First-principles data

r2SCAN meta-GGA predicts that Hf2TiTaN in P4/mmm, No. 123 has a spectral reflectance R(λ) at 450 nm of 48 %, a spectral reflectance R(λ) at 550 nm of 54 %, a spectral reflectance R(λ) at 633 nm of 54 % and a spectral reflectance R(λ) at 650 nm of 54 %.

r2SCAN meta-GGA predicts that Cu4SiP10 in R3m, No. 160 has a spectral reflectance R(λ) at 450 nm of 40 %, a spectral reflectance R(λ) at 550 nm of 43 %, a spectral reflectance R(λ) at 633 nm of 41 % and a spectral reflectance R(λ) at 650 nm of 40 %.

r2SCAN meta-GGA gives La2Rh5ZnB2 in P4/mbm, No. 127 a spectral reflectance R(λ) at 450 nm of 44 %, a spectral reflectance R(λ) at 550 nm of 46 %, a spectral reflectance R(λ) at 633 nm of 50 % and a spectral reflectance R(λ) at 650 nm of 50 %.

r2SCAN meta-GGA predicts that NiCu2Al2 in C2/c has a spectral reflectance R(λ) at 450 nm of 51 %, a spectral reflectance R(λ) at 550 nm of 47 %, a spectral reflectance R(λ) at 633 nm of 44 % and a spectral reflectance R(λ) at 650 nm of 45 %.

r2SCAN meta-GGA gives Co4BP3 in Pm, No. 6 a spectral reflectance R(λ) at 450 nm of 45 %, a spectral reflectance R(λ) at 550 nm of 50 %, a spectral reflectance R(λ) at 633 nm of 50 % and a spectral reflectance R(λ) at 650 nm of 50 %.

r2SCAN meta-GGA gives CaPt2Al2 in I4/mmm a spectral reflectance R(λ) at 450 nm of 57 %, a spectral reflectance R(λ) at 550 nm of 73 %, a spectral reflectance R(λ) at 633 nm of 75 % and a spectral reflectance R(λ) at 650 nm of 74 %.

r2SCAN meta-GGA predicts that Ca2Ni3PdAs4 in P-4m2, No. 115 has a spectral reflectance R(λ) at 450 nm of 31 %, a spectral reflectance R(λ) at 550 nm of 48 %, a spectral reflectance R(λ) at 633 nm of 61 % and a spectral reflectance R(λ) at 650 nm of 62 %.

r2SCAN meta-GGA predicts that Sc6Ti7Ni16 in Fm-3m has a spectral reflectance R(λ) at 450 nm of 50 %, a spectral reflectance R(λ) at 550 nm of 54 %, a spectral reflectance R(λ) at 633 nm of 57 % and a spectral reflectance R(λ) at 650 nm of 56 %.